Computed values

formula  system  method  remark  bonded Cl–Ge distance [angstrom]  surface–adsorbate Cl–Mg bond length [angstrom]
Cl-terminated Si0.5Ge0.5(100)-(2×1) (one Cl per dimer atom)  surface Cl atom (bonded to Ge, and to Mg of the adsorbate; 0.2 Å below the adsorbate-free surface's top heavy atom) beside reacted MgCp2 (turned into C10H10ClMg (with Cl from the slab, on Cl and Si)), adsorbed at a surface density of 0.82 × 10¹⁴ per cm²  r2SCAN+rVV10  one random arrangement of the alloy; other products may be lower  2.24  2.58